When monoclinic NiCr(PO4)2 [P21/m] is calculated with r2SCAN+U shifted to the HSE06 gap, the calculated blueshift of the absorption onset from the bandgap is 0.01 eV, the energy at which direct absorption first reaches 10 per micrometre is 1.93 eV, the direct optical absorption coefficient α at λ = 589 nm is 23 per μm and the η_max of an ideal 0.5 μm thick solar cell (direct transitions only) is 28.7 %. When trigonal sodium thallium silver telluride NaTlAg2Te2 [P-3m1] is calculated with r2SCAN+rVV10 shifted to the HSE06 gap, the calculated blueshift of the absorption onset from the bandgap is 0.04 eV, the energy at which direct absorption first reaches 10 per micrometre is 2.37 eV, the direct optical absorption coefficient α at λ = 589 nm is 8.4 per μm and the η_max of an ideal 0.5 μm thick solar cell (direct transitions only) is 30.5 %. When trigonal ordered Rb0.5K2.5As [P3m1] is calculated with r2SCAN+rVV10 shifted to the HSE06 gap, the calculated blueshift of the absorption onset from the bandgap is 0.20 eV, the energy at which direct absorption first reaches 10 per micrometre is 1.84 eV, the direct optical absorption coefficient α at λ = 589 nm is 22 per μm and the η_max of an ideal 0.5 μm thick solar cell (direct transitions only) is 19.0 %. When tetragonal holmium yttrium nitride HoY4N5 [I4/mmm] is calculated with r2SCAN shifted to the HSE06 gap (remark: 4f levels left out), the calculated blueshift of the absorption onset from the bandgap is 0.39 eV, the energy at which direct absorption first reaches 10 per micrometre is 1.59 eV, the direct optical absorption coefficient α at λ = 589 nm is 19 per μm and the η_max of an ideal 0.5 μm thick solar cell (direct transitions only) is 22.0 %. When K2UTiN4 [P2/m] is calculated with r2SCAN shifted to the HSE06 gap, the calculated blueshift of the absorption onset from the bandgap is 0.66 eV, the energy at which direct absorption first reaches 10 per micrometre is 2.77 eV, the direct optical absorption coefficient α at λ = 589 nm is 0.12 per μm and the η_max of an ideal 0.5 μm thick solar cell (direct transitions only) is 11.5 %. We ran r2SCAN+rVV10 shifted to the HSE06 gap on monoclinic rubidium copper chloride RbCuCl4 [P21/c] and found that its calculated blueshift of the absorption onset from the bandgap is 0.12 eV, its energy at which direct absorption first reaches 10 per micrometre is 2.10 eV, its direct optical absorption coefficient α at λ = 589 nm is 11 per μm and its η_max of an ideal 0.5 μm thick solar cell (direct transitions only) is 20.8 %. We ran r2SCAN shifted to the HSE06 gap with spin–orbit coupling on monoclinic sodium thallium iodide NaTl5I6 [C2/m] and found that its calculated blueshift of the absorption onset from the bandgap is 0.10 eV, its energy at which direct absorption first reaches 10 per micrometre is 3.04 eV, its direct optical absorption coefficient α at λ = 589 nm is 0.00 per μm and its η_max of an ideal 0.5 μm thick solar cell (direct transitions only) is 9.5 %. When rhombohedral cesium potassium gold antimonide Cs3K2AuSb2 [R-3m] is calculated with r2SCAN+rVV10 shifted to the HSE06 gap, the calculated blueshift of the absorption onset from the bandgap is 0.21 eV, the energy at which direct absorption first reaches 10 per micrometre is 2.38 eV, the direct optical absorption coefficient α at λ = 589 nm is 4.0 per μm and the η_max of an ideal 0.5 μm thick solar cell (direct transitions only) is 19.4 %. When KNaOsCl6 [P312] is calculated with r2SCAN+rVV10 shifted to the HSE06 gap, the calculated blueshift of the absorption onset from the bandgap is 0.02 eV, the energy at which direct absorption first reaches 10 per micrometre is 2.83 eV, the direct optical absorption coefficient α at λ = 589 nm is 0.39 per μm and the η_max of an ideal 0.5 μm thick solar cell (direct transitions only) is 14.0 %. We ran r2SCAN shifted to the HSE06 gap on orthorhombic CoPTe [Pca21] and found that its calculated blueshift of the absorption onset from the bandgap is 0.35 eV, its energy at which direct absorption first reaches 10 per micrometre is 1.77 eV, its direct optical absorption coefficient α at λ = 589 nm is 33 per μm and its η_max of an ideal 0.5 μm thick solar cell (direct transitions only) is 22.9 %. We ran r2SCAN shifted to the HSE06 gap on trigonal BaIrTeO6 [P312] and found that its calculated blueshift of the absorption onset from the bandgap is 0.09 eV, its energy at which direct absorption first reaches 10 per micrometre is 2.02 eV, its direct optical absorption coefficient α at λ = 589 nm is 11 per μm and its η_max of an ideal 0.5 μm thick solar cell (direct transitions only) is 21.2 %. We ran r2SCAN+rVV10 shifted to the HSE06 gap on orthorhombic K2BaPbBi2 intermetallic [Pmc21] and found that its calculated blueshift of the absorption onset from the bandgap is 0.38 eV, its energy at which direct absorption first reaches 10 per micrometre is 1.00 eV, its direct optical absorption coefficient α at λ = 589 nm is 35 per μm and its η_max of an ideal 0.5 μm thick solar cell (direct transitions only) is 4.4 %. When tetragonal rubidium strontium osmium oxide Rb2SrOs2O7 [I4/mmm] is calculated with r2SCAN shifted to the HSE06 gap, the calculated blueshift of the absorption onset from the bandgap is 0.47 eV, the energy at which direct absorption first reaches 10 per micrometre is 2.70 eV, the direct optical absorption coefficient α at λ = 589 nm is 0.00 per μm and the η_max of an ideal 0.5 μm thick solar cell (direct transitions only) is 11.0 %. When orthorhombic FeBr2Cl [Imm2] is calculated with r2SCAN+U+rVV10 shifted to the HSE06 gap, the calculated blueshift of the absorption onset from the bandgap is 0.16 eV, the energy at which direct absorption first reaches 10 per micrometre is 2.78 eV, the direct optical absorption coefficient α at λ = 589 nm is 0.00 per μm and the η_max of an ideal 0.5 μm thick solar cell (direct transitions only) is 9.6 %. When Sr3Mn2Cu2Sb4 [P-3m1] is calculated with r2SCAN+rVV10 shifted to the HSE06 gap, the calculated blueshift of the absorption onset from the bandgap is 1.10 eV, the energy at which direct absorption first reaches 10 per micrometre is 2.17 eV, the direct optical absorption coefficient α at λ = 589 nm is 8.4 per μm and the η_max of an ideal 0.5 μm thick solar cell (direct transitions only) is 5.1 %. When rhombohedral Sr2NH [R-3m] is calculated with r2SCAN shifted to the HSE06 gap, the calculated blueshift of the absorption onset from the bandgap is 0.09 eV, the energy at which direct absorption first reaches 10 per micrometre is 3.16 eV, the direct optical absorption coefficient α at λ = 589 nm is 0.00 per μm and the η_max of an ideal 0.5 μm thick solar cell (direct transitions only) is 6.8 %. We ran r2SCAN shifted to the HSE06 gap on monoclinic sodium aluminum rhodium oxide Na2AlRh2O6 [C2/m] and found that its calculated blueshift of the absorption onset from the bandgap is 0.01 eV, its energy at which direct absorption first reaches 10 per micrometre is 2.03 eV, its direct optical absorption coefficient α at λ = 589 nm is 12 per μm and its η_max of an ideal 0.5 μm thick solar cell (direct transitions only) is 21.6 %. When monoclinic BiCrAsO6 [C2] is calculated with r2SCAN+U shifted to the HSE06 gap, the calculated blueshift of the absorption onset from the bandgap is 0.22 eV, the energy at which direct absorption first reaches 10 per micrometre is 2.15 eV, the direct optical absorption coefficient α at λ = 589 nm is 3.2 per μm and the η_max of an ideal 0.5 μm thick solar cell (direct transitions only) is 21.1 %. When orthorhombic Cu2CdSiTe2Se2 [Fmm2] is calculated with r2SCAN+rVV10 shifted to the HSE06 gap, the calculated blueshift of the absorption onset from the bandgap is 0.13 eV, the energy at which direct absorption first reaches 10 per micrometre is 2.38 eV, the direct optical absorption coefficient α at λ = 589 nm is 7.3 per μm and the η_max of an ideal 0.5 μm thick solar cell (direct transitions only) is 29.6 %. When monoclinic potassium lanthanum copper sulfide K2La4Cu4S9 [C2/m] is calculated with r2SCAN shifted to the HSE06 gap, the calculated blueshift of the absorption onset from the bandgap is 0.78 eV, the energy at which direct absorption first reaches 10 per micrometre is 3.14 eV, the direct optical absorption coefficient α at λ = 589 nm is 0.35 per μm and the η_max of an ideal 0.5 μm thick solar cell (direct transitions only) is 10.3 %. We ran r2SCAN+U shifted to the HSE06 gap on hexagonal lithium cobalt oxide Li8CoO6 [P63cm] and found that its calculated blueshift of the absorption onset from the bandgap is 0.05 eV, its energy at which direct absorption first reaches 10 per micrometre is 2.80 eV, its direct optical absorption coefficient α at λ = 589 nm is 0.00 per μm and its η_max of an ideal 0.5 μm thick solar cell (direct transitions only) is 8.9 %. When rhombohedral Mg2PSe [R3m] is calculated with r2SCAN shifted to the HSE06 gap, the calculated blueshift of the absorption onset from the bandgap is 1.25 eV, the energy at which direct absorption first reaches 10 per micrometre is 3.35 eV, the direct optical absorption coefficient α at λ = 589 nm is 0.48 per μm and the η_max of an ideal 0.5 μm thick solar cell (direct transitions only) is 8.5 %. When Ca2NiRhO6 [C2/m] is calculated with r2SCAN+U shifted to the HSE06 gap, the calculated blueshift of the absorption onset from the bandgap is 0.00 eV, the energy at which direct absorption first reaches 10 per micrometre is 1.30 eV, the direct optical absorption coefficient α at λ = 589 nm is 53 per μm and the η_max of an ideal 0.5 μm thick solar cell (direct transitions only) is 31.2 %. We ran r2SCAN+rVV10 shifted to the HSE06 gap on orthorhombic Ti2PS10 [P21212] and found that its calculated blueshift of the absorption onset from the bandgap is 0.20 eV, its energy at which direct absorption first reaches 10 per micrometre is 3.21 eV, its direct optical absorption coefficient α at λ = 589 nm is 4.2 per μm and its η_max of an ideal 0.5 μm thick solar cell (direct transitions only) is 21.6 %. We ran r2SCAN+U shifted to the HSE06 gap on orthorhombic Fe2OF3 [Imma] and found that its calculated blueshift of the absorption onset from the bandgap is 1.64 eV, its energy at which direct absorption first reaches 10 per micrometre is 3.17 eV, its direct optical absorption coefficient α at λ = 589 nm is 0.00 per μm and its η_max of an ideal 0.5 μm thick solar cell (direct transitions only) is 2.3 %. When tetragonal TiP2S6 [P42/m] is calculated with r2SCAN shifted to the HSE06 gap, the calculated blueshift of the absorption onset from the bandgap is 0.14 eV, the energy at which direct absorption first reaches 10 per micrometre is 2.12 eV, the direct optical absorption coefficient α at λ = 589 nm is 8.0 per μm and the η_max of an ideal 0.5 μm thick solar cell (direct transitions only) is 20.7 %. When Cd2ZnTeO6 [R3] is calculated with r2SCAN shifted to the HSE06 gap, the calculated blueshift of the absorption onset from the bandgap is 0.83 eV, the energy at which direct absorption first reaches 10 per micrometre is 4.18 eV, the direct optical absorption coefficient α at λ = 589 nm is 0.00 per μm and the η_max of an ideal 0.5 μm thick solar cell (direct transitions only) is 2.1 %. We ran r2SCAN+rVV10 shifted to the HSE06 gap on monoclinic thallium lanthanum neptunium telluride Tl3LaNp2Te6 [C2/m] and found that its calculated blueshift of the absorption onset from the bandgap is 0.77 eV, its energy at which direct absorption first reaches 10 per micrometre is 2.04 eV, its direct optical absorption coefficient α at λ = 589 nm is 18 per μm and its η_max of an ideal 0.5 μm thick solar cell (direct transitions only) is 12.5 %. We ran r2SCAN+rVV10 shifted to the HSE06 gap on monoclinic C6H20I4N2O2Pb [P21/c] and found that its calculated blueshift of the absorption onset from the bandgap is 0.03 eV, its energy at which direct absorption first reaches 10 per micrometre is 3.09 eV, its direct optical absorption coefficient α at λ = 589 nm is 0.00 per μm and its η_max of an ideal 0.5 μm thick solar cell (direct transitions only) is 10.7 %. When monoclinic Ag5IF4 [C2/m] is calculated with r2SCAN shifted to the HSE06 gap, the calculated blueshift of the absorption onset from the bandgap is 0.74 eV, the energy at which direct absorption first reaches 10 per micrometre is 3.22 eV, the direct optical absorption coefficient α at λ = 589 nm is 2.9 per μm and the η_max of an ideal 0.5 μm thick solar cell (direct transitions only) is 22.3 %. When monoclinic Ag2CdSnTe3S [Cm] is calculated with r2SCAN+rVV10 shifted to the HSE06 gap, the calculated blueshift of the absorption onset from the bandgap is 0.05 eV, the energy at which direct absorption first reaches 10 per micrometre is 1.59 eV, the direct optical absorption coefficient α at λ = 589 nm is 18 per μm and the η_max of an ideal 0.5 μm thick solar cell (direct transitions only) is 20.5 %. When tetragonal hafnium palladium bismuth antimonide Hf3Pd4Bi2Sb2 [I-42m] is calculated with r2SCAN shifted to the HSE06 gap, the calculated blueshift of the absorption onset from the bandgap is 0.83 eV, the energy at which direct absorption first reaches 10 per micrometre is 1.49 eV, the direct optical absorption coefficient α at λ = 589 nm is 50 per μm and the η_max of an ideal 0.5 μm thick solar cell (direct transitions only) is 6.3 %.